Calculated properties

Calculations on SnCd$_2$Ag$_4$GeS$_8$ [Pm] with DFT-r2SCAN yield a volume per atom of 23.8 Å3/atom.